Formula & Space group & System & Functional & Result \\
\hline
Ta & - & slab model of the (110) surface, about 9 Å thick, with Ti for the outermost Ta & GGA-PBE & DOS within ~0.2 eV of EF 1.721 states/eV per atom; degree of spin polarisation around EF 3.60 %; highest spin magnetic moment among all atomic sites 0.587 μ_B \\
PdAuSn8 (100) surface & C222, no. 21 & 9.9 Å film & r²SCAN & DOS within ~0.2 eV of EF 0.356 states/eV per atom \\